DFT results

Within r²SCAN, Si-site Sn (SnSi) in C54 TiSi2 (remark: not checked against measurements) is found to have a V_rel of 10.6 Å^3, a dE_f/dε for biaxial strain in the (001) plane, tension positive of -162 meV/% and a ∂E_form/∂ε for [100] uniaxial loading with free lateral relaxation, tensile strain positive of -78 meV/%. Within r²SCAN, an O atom (bonded to 1 In, 1 Ga and 1 Zn; to 1 Ga and 2 Zn without the defect; 2.64 Å from the defect) at an O vacancy holding one H (charge +1; as H on metal; the missing O was bonded to 2 In and 2 Zn; nearest metals Zn at 1.7 Å, In at 2.3 Å, Zn at 2.4 Å, In at 2.8 Å and Zn at 4.3 Å) in low-density a-InGaZnO4 model with ρ = 5.24 g·cm⁻³ (remark: not checked against measurements; a learned potential made the glass; includes a lasting rearrangement of the glass; without the cell's charged background, about 0.2 eV higher per unit of positive charge; with the core hole its sign may differ) is found to have an O 1s binding energy shift in the initial-state approximation, relative to the O mean in the pristine film of -0.17 eV and an initial-state O 1s core-level binding energy shift relative to the same atom in the defect-free structure of -0.05 eV. A Si atom (in ClSi; bonded to Cl, and to 3 O of the surface) of the adsorbed product of the step O-H* + (O)2SiCl2* → (O)3SiCl* + HCl (earlier: SiCl4 binds at O-H and loses Cl as HCl, then the grafted group loses Cl as HCl to another O-H) on amorphous SiO2 with 4.1 OH per nm² (coverage 0.69 per nm²) was studied in r2SCAN+rVV10 (remark: one small patch, and a learned potential made the glass; the surface is metastable, as it has a lower form; the product may have lower forms), where its r(Si-Cl) equals 2.03 Å, its closest Si–O contact distance to the surface equals 1.64 Å, its maximum Si–O bond distance to the substrate equals 1.65 Å and its height above the topmost non-hydrogen atom of the adsorbate-free surface equals -0.3 Å. Within r2SCAN+rVV10, FE Hf0.5Zr0.5O2(001) (Pca2_1) between Si-terminated CoSi2(001) plates with no voltage across them (10 cation planes thick, ordered alloy, fluorite-type CoSi2 strained to fit the film, abrupt single-domain model, polarization counted from cubic fluorite) (remark: not checked against measurements; the electrode is strained by up to 5.1%) is found to have an out-of-plane polarization Pz of the film's central structure, evaluated at zero field with cubic fluorite as the reference of 55.0 μC cm⁻², an electric displacement field (D) at the film midplane of 54.9 μC cm⁻² and an out-of-plane strain at the film centre with respect to bulk constrained to the same in-plane lattice of 0.0 %. Within r2SCAN+rVV10, the reaction Ga(NH3)* + NH3(g) → Ga(NH3)2* at a top Ga atom (originally bonded to 5 F) on GaF3(01-12) at its fivefold site (2.01 nm² cell) (remark: not checked against measurements; a state may be metastable) is found to have a reaction energy of the ligand uptake step of -0.37 eV. A Zn atom (neighbours O at 1.92, 1.93 and 1.97 Å; nearest metal Zn at 2.61 Å; 1.98 Å from the defect) at an O vacancy (charge +1; the missing O was bonded to 1 In, 1 Ga and 2 Zn; nearest metals Zn at 1.7 Å, Zn at 2.0 Å, In at 2.3 Å, Ga at 2.9 Å and Ga at 3.7 Å) in amorphous multicomponent oxide with In, Ga and Zn cations in a mole ratio of 1:1:2 was studied in HSE06 on r2SCAN geometries (remark: not checked against measurements; a learned potential made the glass; the isotropic part lacks core polarization; this form is never the stable one in HSE06), where its a_iso(⁶⁷Zn) equals 145 MHz, its ⁶⁷Zn hyperfine coupling Axx (smallest-magnitude principal value) equals 135 MHz, its intermediate-magnitude principal value of the ⁶⁷Zn hyperfine tensor equals 137 MHz and its ⁶⁷Zn hyperfine coupling Azz (largest-magnitude principal value) equals 164 MHz. N_O in amorphous In-Ga-Zn-O (In:Ga:Zn = 2:1:2) (at an O site originally bonded to Zn at 1.97 Å, In at 2.04 Å, In at 2.09 Å) was studied in HSE (remark: a learned potential made the glass; not checked against measurements, and a related check on crystals missed; one site in one model), where its trap level Et − Ev (+1/-1) equals 1.95 eV. Within DLPNO-CCSD(T)/CBS//B3LYP-D4 plus ωB97M-V/SMD solvation, the aqueous cleavage of the Si-F bond of Si(OSiH3)3-F (a cluster model of fluorinated SiO2) by acid hydrolysis with H3O⁺ (3 further explicit waters, etchant at 1 mol/L, associative path) (remark: this method missed its lab check; probably too high, as the hydronium must stay beside the bond) is found to have a free energy of activation ΔG_act (25 °C, max. rise from reactants or any prior minimum) of 123.7 kJ/mol and a log₁₀(k_TST/s⁻¹) per bond (25 °C, [etchant] = 1 M) of -8.9. Within r2SCAN+rVV10, wurtzite GaN alloyed with Be and Si at 25% and 25% of the cation sites, respectively (stress-free, one quasi-random Ga24Be12Si12N48 cell, single domain) (remark: not checked against measurements) is found to have an elastic stiffness constant C11 of 387 GPa, an elastic stiffness constant C12 of 122 GPa, an elastic stiffness constant C13 of 97 GPa, an elastic stiffness constant C33 of 428 GPa and an elastic stiffness constant C44 of 116 GPa. Within r2SCAN+rVV10, the reaction Ge-O + H2 → Ge-H + H-O of one molecule with one Ge-O bond in GeO2 in non-crystalline form (at one 1.76 Å bond picked as typical, with the attacked Ge bonded to 4 O, and the leaving O to 2 Ge at an angle of 126° to the bond) (remark: a learned potential made the glass; reducing the cations instead may be far more favourable) is found to have a ZPE correction to the barrier measured from the separated reactants (free gas and empty glass) of 0.11 eV and a ΔE_ZPE for the reaction (starting from the free gas and the empty glass) of 0.24 eV. Within optB86b-vdW, a 5-layer stack of BN in Ab Bc Ca Ab Ca stacking (sites lettered from the bottom, anions in capitals) (remark: not checked against measurements) is found to have a site-averaged electrostatic potential difference φ_2 − φ_1 (layers indexed bottom to top) of 163.2 mV, a site-averaged electrostatic potential difference φ_3 − φ_2 (layers indexed bottom to top) of 147.2 mV, a site-averaged electrostatic potential difference φ_4 − φ_3 (layers indexed bottom to top) of 138.6 mV and a site-averaged electrostatic potential difference φ_5 − φ_4 (layers indexed bottom to top) of -156.9 mV. A Cl atom (bonded to O and Zr of the surface; accepting an H bond from O) of reacted Cl2 (split into Cl (on Zr) and ClHO (with OH from the slab, on Zr)) on hydroxylated m-ZrO2(-111) at a bridging OH coverage of 4.5 nm⁻² (coverage 0.75 per nm²) was studied in HSE06 ΔSCF on r2SCAN+rVV10 geometries (remark: its lab check passed, but had no case like this; other products may be lower; less sure, as electrons probably drifted into a level that the hole pulls down), where its BE(Cl 2p3/2) relative to E_vac of the surface prior to adsorption (single-line experimental calibration) equals 205.89 eV. the aqueous cleavage of the Si-O bond of Si(OSiH3)2(SiH3)-OSiH3 (a cluster model of silicon's native oxide) by F⁻ (3 further explicit waters, etchant at 1 mol/L, associative path) was studied in r2SCAN-D4/SMD//B3LYP-D4 (remark: this method missed its lab check), where its free energy of the pre-reaction complex with respect to the isolated reactants at 25 °C equals 40.2 kJ/mol, its ΔG(separated reactants → intermediate adduct) at 25 °C equals 26.5 kJ/mol, its ΔG‡(TS2) with respect to the separated reactants for Si–O bond scission at 25 °C equals 63.8 kJ/mol and its ΔG of the product complex vs. separated reactants (25 °C) equals 32.6 kJ/mol. the gas-phase reaction Nb2(CH3O)10 → 2 Nb(CH3O)5 was studied in r2SCAN+rVV10//PBE0-D3(BJ) (remark: not checked against measurements), where its enthalpy of dissociation at 298 K equals 145.4 kJ/mol. The reaction Si-Si + H2O → Si-OH + H-Si of one molecule with one Si-Si bond in hydrogenated silicon-rich silicon nitride (SRN, a-SiN:H, H atomic fraction 13%) represented by Si52N56H16 (at one 2.6 Å bond picked for a low transition state, with the attacked Si bonded to 2 N and 2 Si, and the leaving Si to 1 N and 3 Si at angles of 109°, 112° and 126° to the bond, in the product) was studied in r2SCAN+rVV10 (remark: the glass is a bond-switching model), where its distance d between the Si at the site of attack and the leaving Si equals 3.30 Å, its interatomic distance from the attacked Si center to the O of the reacting molecule equals 1.68 Å, its separation between the incoming molecule's O and the transferred H equals 2.17 Å and its interatomic distance between the departing Si and the migrating H equals 1.48 Å. P21/c monoclinic ZrO2 with 6.25% Y and 3.12% Si cation-site substitution and 1.56% compensating O-site vacancies (stress-free, one quasi-random Zr29Y2SiO63 cell) was studied in r2SCAN+rVV10, where its ECN of Y equals 6.5, its d_mean(Y), bond length equals 2.251 Å, its ECN of Zr equals 6.5, its d_mean(Zr), bond length equals 2.133 Å, its ECN of Si equals 4.0 and its d_mean(Si), bond length equals 1.674 Å. Within r2SCAN+rVV10, the band of the bend of SiH bonded to three Si (24 modes per cell) on Si(110), with one H on each top Si atom (1.3 nm² cell) is found to have an intensity-weighted band center in the harmonic approximation of 629 cm^-1 and a harmonic frequency ω of the deuterated analog (D for H) of 461 cm^-1. Within r²SCAN, ZnO (P63mc) with Sb on 6.25% of the Zn sites (2.6×10²¹ cm⁻³) (periodic array of neutral dopants, at the undoped r2SCAN lattice, site symmetry 1, no spin-orbit coupling) (remark: not checked against measurements; another form is close in energy, and other methods may prefer it; the mass is rough, as the band is strongly mixed) is found to have a band velocity at EF normalised to the undoped value after correction for band folding by the dopant array of 0.79. Within ωB97M-V//r2SCAN+rVV10, the reaction [C2H2N3]* + Hf(NMe2)4 → NMe2* + [C2H2N3]Hf(NMe2)3* (Hf(NMe2)4 = tetrakis(dimethylamido)hafnium) at a full inhibitor layer of 1,2,4-triazole (bound by triazole + OH* → C2H2N3* + H2O; 4.2 per nm²) on amorphous HfO2 with 6.7 OH per nm² (1.19 nm² cell) (remark: not checked against measurements; one patch of a glass that a learned potential made) is found to have a reaction energy with the products still adsorbed, referenced to the separated reactants of -1.18 eV. an adlayer of atomic O on Ir(211) (1.09 nm² cell) was studied in RPBE//rev-vdW-DF2, where its ΔEf per adsorbate at 14.6 nm^-2 vs. O2(g), mean equals -1.05 eV and its ΔEf per adsorbate at 16.4 nm^-2 vs. O2(g), mean equals -0.97 eV. N adsorbed on clean NiAl(110), coverage 4.3 nm⁻² (0.92 nm² cell) was studied in r2SCAN+rVV10 (remark: a rebuilt layer, which a real surface needn't reach), where its mean Bader charge before modification of surface Al bonded to 1 N of the added atoms equals 1.61 e, its post-modification mean Bader charge of surface Al bound to 1 added N equals 1.99 e, its ⟨d(Al–Ni)⟩ of the intact back bonds before modification for surface Al bonded to 1 of the added N atoms equals 2.495 Å and its mean bond distance from surface Al carrying 1 added N to its back-bonded Ni neighbours, intact bonds, after modification equals 2.539 Å. MoF6 adsorbed on wurtzite CoO(0001) with 5.7 bridging OH per nm² (a model of cobalt's native oxide) (1.40 nm² cell) was studied in r2SCAN+rVV10 (remark: not checked against measurements; includes a rearrangement of the surface), where its ΔE_ads for the molecularly adsorbed state (negative = stable) equals -3.13 eV. Within LAK on r2SCAN geometries, a Zn atom (bonded to 5 O; 3.65 Å from the defect) at interstitial H (charge +1; as a hydroxyl; nearest metals Ga at 2.4 Å, Ga at 2.4 Å, In at 2.9 Å, In at 3.1 Å and Ga at 3.1 Å) in amorphous multicomponent oxide with In, Ga and Zn cations in a mole ratio of 2:2:1 (remark: such values missed their lab check; a learned potential made the glass) is found to have a ⁶⁷Zn quadrupole coupling C_Q (eQV_zz/h) of 22.4 MHz. Within CCSD(T)//ωB97X-D3(BJ), AsH2Cl → AsHCl + H (gas phase) (remark: not checked against measurements) is found to have a bond strength (BDE, 0 K) of 2.95 eV. N on O's site next to interstitial H in HfSiO4 (space group I41/amd) (charge +2, C1 symmetry, local vibrational mode: the highest of 4, mainly a stretch of N-H) was studied in r²SCAN, where its kinetic energy distribution (KED) fraction for the H atom in the defect equals 0.94, its kinetic energy distribution (KED) fraction for the N atom in the defect equals 0.06 and its angle between the c axis and the displacement of the defect H atom equals 61 °. Within r2SCAN+rVV10//rev-vdW-DF2, the sublimation 1/2 Ga2(NHtBu)2Cl4(s) → GaC4Cl2H10N(g) (molecular crystal, space group P21/c, 2 formula units per primitive cell) (remark: the same calculation in rev-vdW-DF2 missed its lab check on differences between like compounds) is found to have a static sublimation energy without vibrational contributions of 191.3 kJ/mol and an enthalpy of sublimation at 298 K of 184.6 kJ/mol. Within B3LYP-D4/C-PCM with no outer waters, the monocation [VO(C6H5O2)(OH)(H2O)2]⁺ in water solution (distorted octahedral, singlet, ligand bound by 1 phenolic O and 1 phenolic OH, protonated at coordinated phenolic O; ligand, in any protonation state: catecholate) is found to have a bond length from V to the ligand's phenolic O of 1.812 Å, a bond length from V to the ligand's phenolic OH of 2.363 Å, a d(V–O_oxo) of 1.568 Å, a V–OH bond length of 1.795 Å, a shortest V–OH2 bond length of 2.076 Å and a d_max(V–OH2) of 2.112 Å. CH/Mo(321) (1.11 nm² cell) was studied in RPBE//rev-vdW-DF2 (remark: the surface itself rearranges; at best metastable in rev-vdW-DF2), where its ΔEf per adsorbate at 11.7 nm^-2 vs. CH4(g) and H2(g), mean equals 1.07 eV. HfCl4 on bare C-type (bixbyite) In2O3(111) (coverage 0.56 per nm², intact) was studied in rev-vdW-DF2//r2SCAN+rVV10 (remark: not checked against measurements; partly dissociated, with a bond stretched by over 18%; at best metastable, as a reacted form is lower in r2SCAN+rVV10), where its energy of adsorption, negative when adsorption is favorable equals -2.38 eV. (Ta, N) co-substituted perovskite SrTiO3 (1 Ta on Ti sites and 1 N on O sites per 4 formula units) (lowest arrangement found, stress-free, space group P4, pseudocubic axes a ≤ b ≤ c, single domain at 0 K and fixed strain) was studied in r2SCAN+rVV10 with PBEsol's Born charges and ε∞ (remark: this method missed its lab check; the cell is polar, so this may be a frozen ferroelectric's response; omits the quantum motion that keeps real SrTiO3 non-polar), where its ΔD/(ε0 ΔE) along b between E = ±1 MV/cm equals 133, its P_ind along b at 1 MV/cm equals 11.72 μC cm⁻² and its dielectric energy density at an applied field of 1 MV/cm in the b direction equals 5.18 J/cm³. the gas-phase dissociative ionization e⁻ + ZnH(NMe2) → Zn(NMe2)⁺ + H + 2 e⁻ was studied in B2GP-PLYP-D3(BJ)//ωB97X-D3(BJ) (remark: not checked against measurements), where its thermodynamic threshold energy at 0 K equals 10.64 eV. Within r²SCAN, missing oxygen atom in amorphous In-Zn oxide with an In-to-Zn atomic ratio of 1:3 (153-atom sample no. 6) (remark: a learned potential made the glass; not checked against measurements; the RPA puts such levels lower in energy) is found to have a CTL (+2/0) depth from the CBM, most stable site at each charge of -0.83 eV.